DFT results

HSE06 at r2SCAN's lattice run on α-aluminum(III) oxide, nitrogen substituting for oxygen complexed with a vacant oxygen site, q = +1, point group C1 finished: average N–Al bond length over 3 bonds to the defect N = 1.857 angstrom